Computed values

AlFeHfRu [F-43m, no. 216]
functional: r²SCAN
average volume per atom: 14.5 Å³ per atom

InGa5Te3Se3 [Cm]
functional: rVV10
average volume per atom: 29.3 Å³ per atom